When nitrogen at the oxygen position in Hf3O8Sn2 (space group Pc) is calculated with the study of a defect (r2SCAN+rVV10, against HSE06's band edges), the ΔH_f of the defect at E_F = E_VBM + E_g/2 in its most favorable growth limit is 2.02 eV.